{"compound": "slab model of the monoclinic Hf₀.₅Zr₀.₅O₂ (111) surface (P21/c, free-standing, 6 cation layers)", "system": "Hf and Zr in alternate planes, bare, doped with 2 N for O and 1 O vacancy per 49 Å² cell, dopants in the outermost cation layer", "method": "one-shot HSE06 on r2SCAN+rVV10 orbitals and geometries", "remark": "not checked against measurements; the k-mesh can miss a band edge", "ionization energy of the surface near the dopants [eV]": 6.66, "energy from the valence band maximum to the vacuum level at the far face [eV]": 7.45, "electron affinity (EA) at the face closest to the dopants [eV]": 2.01, "EA (far face) [eV]": 2.80, "computed electronic band gap (counting any surface states) [eV]": 4.65}
{"compound": "the reaction SiI3N(C(CH3)(NCH(CH3)2))(CH(CH3)2)* → SiI2N(C(CH3)(NCH(CH3)2))(CH(CH3)2)* + I* on Co/Si-terminated CoSi2(110)", "method": "r2SCAN+rVV10//rev-vdW-DF2", "remark": "not checked against measurements; a lower, chelated state may have been missed", "reaction energy at infinite separation of the adsorbed species [eV]": -2.32}
{"compound": "amorphous InGaZnO_x (In/Ga/Zn molar ratio 1/3/6)", "system": "O atom (bonded to 2 Ga and 2 Zn; 3.26 Å from the defect) at interstitial H (charge +1; as a hydroxyl; nearest metals Zn at 2.3 Å, Ga at 2.5 Å, Ga at 2.6 Å, Zn at 2.7 Å and Ga at 3.1 Å)", "method": "r2SCAN", "remark": "such values missed their lab check; a learned potential made the glass", "C_Q(¹⁷O) [MHz]": -4.03, "asymmetry parameter of the nuclear quadrupole interaction": 0.34}
{"compound": "Mo", "space_group": "Im-3m", "system": "free-standing 2.9 nm thick (110) film, 13 layers of atoms, upper face decorated with ordered fluorine adatoms (7.1 nm⁻²), J ∥ [001], T = 300 K", "method": "PBEsol on rescaled r2SCAN geometries", "remark": "not checked against measurements", "ballistic electrical conductance per unit width with a rigid -0.2 eV shift of the Fermi level [G₀/nm]": 39.4, "ballistic electrical conductance per unit width with a rigid -0.1 eV shift of the Fermi level [G₀/nm]": 40.1, "ballistic electrical conductance per unit width with a rigid +0.1 eV shift of the Fermi level [G₀/nm]": 41.6, "ballistic electrical conductance per unit width with a rigid +0.2 eV shift of the Fermi level [G₀/nm]": 44.1}
{"compound": "InGaZnO₄", "space_group": "P2/m", "system": "Ga-vacancy pair (Ga_Zn–V_Zn), ordered cations, spin moment of 1 μB in the 0 charge state and 0 μB in the -1 charge state", "method": "r2SCAN", "remark": "one charge is never the lowest (negative U); such values missed their lab check", "effective phonon frequency ħΩ for charge state 0 in the 0/-1 configuration coordinate diagram [meV]": 22, "energy released on relaxing charge state -1 from the equilibrium geometry of charge state 0 to its own [eV]": 0.42, "Huang–Rhys factor S for relaxation in charge state -1 from the geometry of charge state 0": 8.6, "effective phonon frequency ħΩ for charge state -1 in the 0/-1 configuration coordinate diagram [meV]": 33, "free-to-bound emission linewidth at 0 K (electron capture in charge state 0) [eV]": 0.38}
{"compound": "hydroxylated alpha-phase Al₂O₃ (0001) with 15.3 × 10¹⁴ bridging OH groups per cm²", "system": "Co atom (in a molecule with no bond to the surface; bonded to 5 C and Co; one of 2 alike) of intact adsorbed dicobalt hexacarbonyl tert-butylacetylene, adsorption density 0.73 nm⁻²", "method": "r2SCAN ΔSCF on r2SCAN+rVV10 geometries", "remark": "its lab check passed, but had no case like this; its calibration, in a metal, may not carry over; less sure for a transition metal in a compound", "Co 2p3/2 core-level binding energy (CLBE, from the surface's pre-adsorption vacuum level, aligned to one measured peak) [eV]": 785.96}
{"compound": "amorphous In-Ga oxide (In:Ga = 1:2)", "system": "O atom (bonded to 3 In and 1 Ga; 3.68 Å from the defect) at an O vacancy holding two H (charge +2; as one H on metal and a hydroxyl; the missing O was bonded to 3 Ga; nearest metals Ga at 1.8 Å, Ga at 2.3 Å, Ga at 2.7 Å, Ga at 3.0 Å and Ga at 3.0 Å)", "method": "LAK on r2SCAN geometries", "remark": "such values missed their lab check; a learned potential made the glass", "C_Q(¹⁷O) [MHz]": 1.71}
{"compound": "amorphous indium-gallium oxide (2:1 In:Ga)", "system": "In atom (bonded to 5 O; 3.66 Å from the defect) at interstitial H (charge -1; as a hydroxyl; nearest metals In at 2.5 Å, In at 2.7 Å, In at 2.7 Å, In at 2.7 Å and In at 2.8 Å)", "method": "r2SCAN", "remark": "such values missed their lab check, which had only other elements; a learned potential made the glass; metals trap two of the electrons, and in HSE06 such forms are almost never as stable as charge +1; includes a lasting rearrangement of the glass; the sign means little, as η is near 1", "¹¹⁵In nuclear quadrupole coupling constant (C_Q) [MHz]": 196, "asymmetry parameter of the nuclear quadrupole interaction": 0.99}
{"compound": "rutile-phase TiO₂(110), fluorinated and restructured, with terminal and bridging F, 2 F having replaced each of 3.5 O per nm²", "system": "removal of one surface atom as TiF4(g), 1.15 nm^2 surface supercell", "method": "RPBE//r2SCAN+rVV10", "remark": "not checked against measurements; a rebuilt layer, which a real surface needn't reach; an upper bound; sensitive to the slab's thickness", "removal energy at the easiest site found, with any ligands taken from the surface [eV]": 0.88}
{"compound": "hafnium on the nitrogen site in freestanding monolayer h-BN", "method": "r2SCAN+rVV10", "remark": "the conduction band edge is a weakly bound state; such values missed their lab check", "(2+/+) thermodynamic transition level below the conduction band edge [eV]": 6.76}
{"compound": "α-cristobalite SiO2(101) with 4.9 single silanols per nm²", "system": "reaction O-SiH2Me* + O3 → O-SiHMe(OOOH)* (oxidant's insertion; following O-H* + SiH3Me → O-SiH2Me* + H2; the grafted Si is bonded to one O of the surface), 1.63 nm² cell", "method": "transition-state theory on RPBE//r2SCAN+rVV10", "remark": "not checked against measurements; its electronic state is in doubt; one determinant describes ozone poorly", "log rate (base 10, s⁻¹ per free site) with the gas at 1 Torr as the initial state, at 100 °C": -2.2, "log rate (base 10, s⁻¹ per free site) with the gas at 1 Torr as the initial state, at 200 °C": -1.4, "log rate (base 10, s⁻¹ per free site) with the gas at 1 Torr as the initial state, at 300 °C": -0.9, "log rate (base 10, s⁻¹ per free site) with the gas at 1 Torr as the initial state, at 400 °C": -0.5}
{"compound": "gaseous Co(iPr-amd)2", "system": "name: bis(N,N'-diisopropylacetamidinato)cobalt", "method": "G0W0@ωB97X-D3(BJ)//ωB97X-D3(BJ)", "remark": "not checked against measurements", "binding energy of occupied level 31, counted from the highest, with levels of like energy grouped [eV]": 14.4, "binding energy of occupied level 32, counted from the highest, with levels of like energy grouped [eV]": 14.4, "binding energy of occupied level 33, counted from the highest, with levels of like energy grouped [eV]": 14.9, "binding energy of occupied level 34, counted from the highest, with levels of like energy grouped [eV]": 15.1, "binding energy of occupied level 35, counted from the highest, with levels of like energy grouped [eV]": 15.1, "binding energy of occupied level 36, counted from the highest, with levels of like energy grouped [eV]": 15.8}
{"compound": "an Al vacancy near the interface of pseudomorphic Al0.25Ga0.75N on GaN(0001)", "system": "6.1 Å into the Al0.25Ga0.75N from interface 2, the N face, (000-1), of GaN against Al0.25Ga0.75N, at a site bonded to 4 N", "method": "HISS", "remark": "one site in one model; the same calculation in HSE06 missed its lab check", "effective correlation energy U for defect charge q = -1 [eV]": 0.55, "effective correlation energy U for defect charge q = -2 [eV]": 0.35}
{"compound": "ZrC", "space_group": "Fm-3m", "system": "Li diffusion via vacancies, on the Zr sublattice, in a pair with one Zr vacancy", "method": "optB86b-vdW on r2SCAN geometries", "remark": "not checked against measurements", "binding energy of the solute–vacancy pair (positive values mean binding) [eV]": 2.92}
{"compound": "amorphous gallium-zinc oxide (1:1 Ga:Zn)", "system": "O atom (bonded to 2 Ga and 1 Zn; 3.28 Å from the defect) at an O vacancy holding one H (charge -1; as H on metal; the missing O was bonded to 2 Ga and 2 Zn; nearest metals Ga at 1.7 Å, Zn at 2.1 Å, Ga at 2.3 Å, Zn at 2.4 Å and Zn at 2.8 Å)", "method": "r2SCAN", "remark": "such values missed their lab check; a learned potential made the glass; it may ionize in a larger cell; metals trap two of the electrons", "C_Q(¹⁷O) [MHz]": 4.51, "asymmetry parameter of the nuclear quadrupole interaction": 0.19}
{"compound": "ZrO₂(001) (monoclinic, hydroxylated, 7.5 bridging OH/nm²)", "system": "band of the skeletal bend at Mo bonded to Cl and five O (mixed with the antisymmetric Zr-O stretch of O bonded to Mo and two Zr; one mode per cell) at the reacting site after the step O-H* + MoO2Cl2 → O-MoO2Cl* + HCl, supercell cross-section 1.1 nm²", "method": "r2SCAN+rVV10", "remark": "such values missed their lab check in r2SCAN+rVV10; the product may have lower forms; less sure, as it couples to atoms that were held", "band position (harmonic approximation) [1/cm]": 605}
{"compound": "amorphous InGaZnO_x (In/Ga/Zn molar ratio 3/2/1)", "system": "In atom (bonded to 5 O at 2.05 to 2.33 Å), quenched, defect-free, sample ID 5", "method": "HSE06 on r2SCAN geometries", "remark": "such values missed their lab check, which had only other elements; a learned potential made the glass", "¹¹⁵In nuclear quadrupole coupling constant (C_Q) [MHz]": -335}
{"compound": "ZrF₄ (β polymorph), (100) surface", "system": "ligand transfer F* + SOCl2 → Cl* + SOFCl, which hands Cl to a top Zr atom (originally bonded to 6 F), 1.54 nm^2 surface supercell", "method": "transition-state theory on ωB97M-V//r2SCAN+rVV10", "remark": "r2SCAN+rVV10 missed its lab check on barriers; a higher saddle may lie on the way; a lower path may exist", "lg(r/s⁻¹) per free surface site at 250 °C, starting from the gas at a pressure of 1 Torr": -2.4, "lg(r/s⁻¹) per free surface site at 350 °C, starting from the gas at a pressure of 1 Torr": -2.0, "log10 of the unimolecular rate constant in s⁻¹ at 150 °C, adsorbed state to transition state": -3.7, "log10 of the unimolecular rate constant in s⁻¹ at 250 °C, adsorbed state to transition state": -0.6, "log10 of the unimolecular rate constant in s⁻¹ at 350 °C, adsorbed state to transition state": 1.6}
{"compound": "(0001) face of β-Si₃N₄ bearing 6.0 NH₂ and 6.0 NH per 100 Å²", "system": "reaction N-H* + SiMe2(OMe)2 → N-SiMe2(OMe)* + MeOH (first ligand exchange), slab area 1.50 nm² per cell", "method": "HSE06-D3(BJ)//r2SCAN+rVV10", "slab LUMO energy relative to vacuum after the reaction step (any gaseous product removed) [eV]": -0.70}
{"compound": "shorted capacitor of polar (Pca21) ZrO2 (001) on Ti-ended TiN(111) and under Mo(110)", "system": "8 cation planes thick, rock-salt TiN and bcc Mo strained to fit the film, abrupt single-domain model, polarization counted from cubic fluorite, polarized toward the top interface", "method": "r2SCAN+rVV10", "remark": "not checked against measurements", "out-of-plane polarisation at the film centre normalised to the bulk value [%]": 109}
{"compound": "bare Ag(111) following oxygen adsorption, 6.9 × 10¹⁴ cm⁻² O added", "system": "0.86 nm^2 surface supercell", "method": "r2SCAN+rVV10", "remark": "a rebuilt layer, which a real surface needn't reach; from a provisional projection", "mean oxygen–silver ICOHP for added oxygen that is 4-fold coordinated by silver and sits over 0.6 Å below at least one of those atoms [eV]": -1.85, "average order of the O–Ag bonds as given by ICOBI for introduced oxygen (coordinated by 4 Ag, at least one exceeding its height by more than 0.6 Å)": 0.29}
{"compound": "amorphous HfO₂ surface carrying 6.7 × 10¹⁴ OH/cm²", "system": "band of the O-H stretch of weakly hydrogen-bonded OH bonded to two Hf (the lower in wavenumber of 2 such; one mode per cell) at the reacting site after the step O-H* + HfCl4 → O-HfCl3* + HCl, supercell cross-section 1.2 nm²", "method": "PBEsol", "remark": "one small patch, and a learned potential made the glass; the product may have lower forms", "mean bond length ⟨r⟩ of the stretching bonds [Å]": 0.984}
{"compound": "amorphous indium-zinc oxide (1:2 In:Zn)", "system": "O atom (bonded to 3 Zn; 2.53 Å from the defect) at an O vacancy holding one H (charge -1; as H on metal; the missing O was bonded to 3 Zn; nearest metals Zn at 1.7 Å, Zn at 1.7 Å, Zn at 2.8 Å, Zn at 3.1 Å and In at 3.1 Å)", "method": "LAK on r2SCAN geometries", "remark": "such values missed their lab check; a learned potential made the glass; it may ionize in a larger cell; metals trap two of the electrons, and in HSE06 such forms are almost never as stable as charge +1; includes a lasting rearrangement of the glass", "C_Q(¹⁷O) [MHz]": 4.91}
{"compound": "oxidative reaction of HOCl with the Si–H bond of the silicon model cluster Si(SiH₃)₃–H in aqueous medium", "system": "concerted oxidation with 3 additional explicit waters, etchant concentration 1 mol L⁻¹", "method": "PBE0-D3(BJ)/SMD//B3LYP-D4", "remark": "this method missed its lab check", "Gibbs energy of the transition state relative to the separated reactants (Si-O forms, H-O forms, Si-H breaks, O-Cl breaks and H transfer, 25 °C) [kJ/mol]": 113.5}
{"compound": "F-doped amorphous Ga-Zn-O (one F_O, Ga:Zn = 5:1)", "method": "HSE06", "remark": "a learned potential made the glass; not checked against measurements", "σ of ε(+1/-1) over sites [eV]": 0.25}
{"compound": "Zn diffusion along the coincident-site Rh(111)/SiO₂(0001) heterointerface (O-terminated α-quartz SiO₂)", "system": "surface cell ratio 13:4, misorientation 13.9°, ε1 = -1.5% and ε2 = -1.5% in SiO₂", "method": "PBEsol", "remark": "the same calculation in r2SCAN missed its lab check; an idealized interface", "migration barrier of the Zn_Rh–V_Rh complex in the [-101] direction [eV]": 2.59, "migration barrier of the Zn_Rh–V_Rh complex in the [1-21] direction [eV]": 2.59, "zinc interstitial or interstitialcy migration barrier in the [-101] direction [eV]": 1.29, "zinc interstitial or interstitialcy migration barrier in the [1-21] direction [eV]": 1.29}
{"compound": "vanadium on Mo's site beside O on Te's site in free-standing monolayer 2H-MoTe2", "method": "r2SCAN+rVV10", "remark": "a lower bound, as the guest's own compounds aren't counted; not checked against measurements", "charge-neutral defect formation energy for molybdenum-rich growth, with vanadium from the body-centered cubic metal and oxygen from O₂ gas [eV]": -2.40, "charge-neutral defect formation energy for tellurium-rich growth, with vanadium from the body-centered cubic metal and oxygen from O₂ gas [eV]": -2.73}
{"compound": "VSi2", "space_group": "P6222", "system": "randomly placed interstitial O atoms, 5.8 per 100 lattice sites, begun with parallel moments", "method": "PBEsol", "remark": "the interstitials may not be on their most stable site; not fully relaxed", "minimum O–O nearest-neighbor distance [Å]": 2.20, "smallest separation between any oxygen atom and its nearest vanadium neighbour [Å]": 1.84, "smallest separation between any oxygen atom and its nearest silicon neighbour [Å]": 1.64, "minimum V–V nearest-neighbor distance [Å]": 2.64, "smallest separation between any vanadium atom and its nearest silicon neighbour [Å]": 2.36, "minimum Si–Si nearest-neighbor distance [Å]": 2.32}
{"compound": "amorphous InGaZnO_x (In/Ga/Zn molar ratio 2/1/3)", "system": "O atom (bonded to 4 Zn; 3.82 Å from the defect) at interstitial H (charge +1; as a hydroxyl; nearest metals In at 2.5 Å, In at 2.7 Å, In at 2.8 Å, Zn at 2.9 Å and Zn at 3.1 Å)", "method": "r2SCAN", "remark": "such values missed their lab check; a learned potential made the glass", "C_Q(¹⁷O) [MHz]": 2.43, "asymmetry parameter of the nuclear quadrupole interaction": 0.53}
{"compound": "MgO", "space_group": "Fm-3m", "system": "O interstitial (Oᵢ), total magnetic moment 1 μB for q = +1 and 0 μB for q = 0", "method": "r2SCAN", "remark": "from an extrapolated curve; such barriers missed their lab check, and real ones can be far lower", "hole capture barrier E_b (classical, CCD, initial charge state q = 0) [eV]": 0.16, "Marcus-theory energy barrier to hole capture, initial charge 0 [eV]": 0.17}
{"compound": "reaction Ru(CH2CHCH2)2(cod)* → Ru(CH2CHCH2)(cod)* + CH2CHCH2* on Ru(0001) precovered with 1.9 CH2CHCH2 per nm²", "system": "1.59 nm² cell, cod: 1,5-cyclooctadiene", "method": "harmonic transition-state theory on r2SCAN+rVV10//rev-vdW-DF2", "remark": "the same calculation in rev-vdW-DF2 missed its lab check on clean surfaces' barriers; the path may rise further; a lower path may have been missed; any barrier to entering the layer is left out; only an estimate, as no saddle converged; may be too fast, as any rise to the separated fragments isn't counted", "log10 of the probability of reaction per impinging gas molecule at 300 °C, provided the layer does not block it": 0.0}
{"compound": "amorphous In-Zn oxide (In:Zn = 1:5)", "system": "Zn atom (bonded to 4 O; 3.51 Å from the defect) at an O vacancy (charge +2; the missing O was bonded to 4 Zn; nearest metals Zn at 1.9 Å, Zn at 2.0 Å, Zn at 2.1 Å, Zn at 2.9 Å and Zn at 3.3 Å)", "method": "LAK on r2SCAN geometries", "remark": "such values missed their lab check; a learned potential made the glass", "⁶⁷Zn quadrupole coupling C_Q (eQV_zz/h) [MHz]": 14.1}